Calculated properties

Compound	Symmetry	Case	expt.	Functional	Remark	Result
beta-Si3N4	P6_3/m, #176	(10-10)-oriented surface, Si termination above N, from the bulk band edges	Si3N4 (amorphous): electron affinity 2.1 eV	r²SCAN	-	electron affinity 1.41 eV
1T-PdTe2	-	isolated Cu impurity	-	r2SCAN+rVV10	it replaces Pd	heat of solution at saturation 0.13 eV; change of volume -5.2 Å³ per solute atom